DFT results

the reaction CHCHCHCHC* → CCHCHCHC* + H* on Si-terminated Mo5Si3(110)
functional: optB88-vdW//rev-vdW-DF2
remark: not checked against measurements
Δ_rE for separately adsorbed species: -0.25 eV